Formula, System, Method, Remark, Result
a-InGaZnO (In:Ga:Zn = 1:2:1), "O atom (bonded to 1 In, 2 Ga and 1 Zn; 2.72 Å from the defect) at interstitial H (charge +1; as a hydroxyl; nearest metals Ga at 2.5 Å, In at 2.7 Å, Zn at 2.7 Å, In at 2.9 Å and Ga at 2.9 Å)", HSE06 on r²SCAN geometries, such values missed their lab check; a learned potential made the glass, NQCC C_Q for ¹⁷O 4.72 MHz
amorphous Ga2O3, "Ga atom (neighbours O at 1.83, 1.85, 1.92 and 1.97 Å; nearest metal Ga at 2.85 Å; 4.82 Å from the defect) at an O vacancy holding one H (charge 0; as H on metal; the missing O was bonded to 3 Ga; nearest metals Ga at 1.9 Å, Ga at 2.0 Å, Ga at 2.4 Å, Ga at 3.4 Å and Ga at 3.6 Å)", r2SCAN meta-GGA, a learned potential made the glass; it may ionize in a larger cell; this form is never the stable one in HSE06, Ns↑ − Ns↓ in the atom's PAW sphere 0.021 electrons; np↑ − np↓ within the atomic PAW sphere 0.006 electrons; d component of the site-projected spin magnetisation (PAW sphere) 0.001 electrons